Task: estimate the DFT (r2SCAN) result for Co3Te4 in Fd-3m.
Answer: density 7.45 g/cc, cohesive energy 3.40 eV/atom and DOS at EF 0.247 per eV per atom

Task: estimate the DFT (r2SCAN) result for Pt2Cu3 in I4/mmm.
Answer: density 14.79 g/cc, cohesive energy 4.75 eV/atom and DOS at EF 0.415 per eV per atom

Q: What does DFT (r2SCAN) give for Ba2InUS6 in P21/c?
A: The density is 5.14 g/cc, the energy relative to competing phases is -12 meV/atom and the cohesive energy is 4.77 eV/atom.

Q: What does r2SCAN+rVV10 give for Ag3Sn2Si3P6 in I-43m?
A: The density is 4.96 g/cc, the energy relative to competing phases is -57 meV/atom and the cohesive energy is 3.90 eV/atom.

Task: estimate the r2SCAN+rVV10 result for Y6Bi5Te7 in C222.
Answer: density 7.75 g/cc, energy relative to competing phases 25 meV/atom, cohesive energy 4.37 eV/atom and DOS at EF 0.13 per eV per atom

Task: estimate the DFT (r2SCAN) result for spinel CoFe2S4 in Fd-3m.
Answer: density 4.21 g/cc, energy relative to competing phases 72 meV/atom, cohesive energy 4.18 eV/atom and DOS at EF 0.83 per eV per atom

Measurements on VS (P63/mmc) find a density of 4.89 g/cm³ (hexagonal, theoretical density).
Task: estimate the DFT (r2SCAN) result for VS in P63/mmc.
Answer: density 4.40 g/cc, energy relative to competing phases -95 meV/atom and cohesive energy 5.13 eV/atom

Task: estimate the r2SCAN+rVV10 result for (NOF2)(BF4) in C2.
Answer: density 2.49 g/cc, energy relative to competing phases 52 meV/atom and cohesive energy 3.82 eV/atom

Task: estimate the DFT (r2SCAN) result for Hf4C3N in Pm-3m.
Answer: density 12.93 g/cc, energy relative to competing phases 2 meV/atom, cohesive energy 7.98 eV/atom and DOS at EF 0.16 per eV per atom

Q: What does DFT (r2SCAN) give for Sr4Al6WO16 in I-4?
A: The density is 3.71 g/cc, the energy relative to competing phases is 12 meV/atom and the cohesive energy is 6.26 eV/atom.

Task: estimate the r2SCAN+rVV10 result for AgIn3Sb2Te2 in P-4m2.
Answer: density 5.79 g/cc, energy relative to competing phases 12 meV/atom and cohesive energy 2.97 eV/atom

Task: estimate the DFT (r2SCAN) result for Y2Sc2Zr2BeB11 in Pm.
Answer: density 4.82 g/cc, energy relative to competing phases 63 meV/atom and DOS at EF 0.29 per eV per atom

Q: What does DFT (r2SCAN) give for RaSn3 in P63/mmc?
A: The density is 7.07 g/cc, the energy relative to competing phases is 28 meV/atom, the cohesive energy is 3.24 eV/atom and the DOS at EF is 0.44 per eV per atom.

Task: estimate the DFT (r2SCAN) result for Sr3La2Al2O7(O2)2 in C2/c.
Answer: density 5.48 g/cc, energy relative to competing phases 24 meV/atom and cohesive energy 5.89 eV/atom

Q: What does DFT (r2SCAN) give for Li2Cd3SiTe3S3 in P1?
A: The density is 4.55 g/cc, the energy relative to competing phases is 66 meV/atom and the cohesive energy is 3.05 eV/atom.

Q: What does DFT (r2SCAN) give for Be3V2O8 in P-4?
A: The density is 3.21 g/cc, the energy relative to competing phases is 121 meV/atom and the cohesive energy is 5.93 eV/atom.

Task: estimate the r2SCAN+rVV10 result for W4Al3B4 in Immm.
Answer: density 11.51 g/cc, energy relative to competing phases 18 meV/atom, cohesive energy 6.68 eV/atom and DOS at EF 0.21 per eV per atom

Task: estimate the DFT (r2SCAN) result for Cs3Ga2(AsO4)3 in Cmc21.
Answer: density 4.17 g/cc, energy relative to competing phases -5 meV/atom and cohesive energy 4.32 eV/atom

Q: What does r2SCAN+rVV10 give for Tl2SnTeS2 in Pnma?
A: The density is 6.56 g/cc, the energy relative to competing phases is 36 meV/atom and the cohesive energy is 3.22 eV/atom.

When Os2Si3 (Pbcn) is measured, the density is 11.15 g/cm³ (orthorhombic Ru2Ge3 type, X-ray density).
Task: estimate the DFT (r2SCAN) result for Os2Si3 (osmium sesquisilicide) in Pbcn.
Answer: density 11.01 g/cc, energy relative to competing phases -11 meV/atom and cohesive energy 6.50 eV/atom

Task: estimate the DFT (r2SCAN) result for Rb2Zn2As2Br in I4/mmm.
Answer: density 4.66 g/cc, energy relative to competing phases 22 meV/atom, cohesive energy 2.51 eV/atom and DOS at EF 0.17 per eV per atom

Task: estimate the DFT (r2SCAN) result for Mo2O6·H2O in Cm.
Answer: density 3.66 g/cc, energy relative to competing phases 16 meV/atom and cohesive energy 5.03 eV/atom

Q: What does DFT (r2SCAN) give for Fe3As in Cmcm?
A: The density is 7.74 g/cc, the energy relative to competing phases is 25 meV/atom, the cohesive energy is 4.25 eV/atom and the DOS at EF is 0.45 per eV per atom.

Q: What does DFT (r2SCAN) give for Mn3RhPd2 in C2/m?
A: The density is 9.18 g/cc, the energy relative to competing phases is 11 meV/atom, the cohesive energy is 4.39 eV/atom and the DOS at EF is 0.45 per eV per atom.

Q: What does DFT (r2SCAN) give for La4Ti2W7O27 in P321?
A: The density is 7.49 g/cc, the energy relative to competing phases is 42 meV/atom, the cohesive energy is 6.76 eV/atom and the DOS at EF is 0.23 per eV per atom.

Q: What does DFT (r2SCAN) give for LaRhAs in I41md?
A: The density is 7.96 g/cc, the energy relative to competing phases is -1 meV/atom, the cohesive energy is 5.37 eV/atom and the DOS at EF is 0.50 per eV per atom.

Task: estimate the DFT (PBEsol) result for Li2NiSi in F-43m.
Answer: density 3.73 g/cc, energy relative to competing phases 36 meV/atom and DOS at EF 0.40 per eV per atom

When Sn2S3 (Pnma) is measured, the density is 4.806 g/cm³ (ottemannite, calculated from X-ray cell).
Task: estimate the r2SCAN+rVV10 result for ottemannite ditin trisulfide.
Answer: density 4.67 g/cc, energy relative to competing phases -1 meV/atom and cohesive energy 3.75 eV/atom

Task: estimate the r2SCAN+U result for Cu13Mg6Co3RhSb3O26 in R3.
Answer: density 5.73 g/cc and energy relative to competing phases 40 meV/atom

Q: What does r2SCAN+rVV10 give for Mg2InSbTe2 in P3m1?
A: The density is 4.40 g/cc, the energy relative to competing phases is 38 meV/atom and the cohesive energy is 3.06 eV/atom.

Q: What does r2SCAN+D4 give for LiCuS in R-3m?
A: The density is 4.01 g/cc and the energy relative to competing phases is 53 meV/atom.

Q: What does DFT (r2SCAN) give for Mn2FeSi6 in P4/mmm?
A: The density is 4.89 g/cc, the energy relative to competing phases is 57 meV/atom, the cohesive energy is 4.54 eV/atom and the DOS at EF is 0.37 per eV per atom.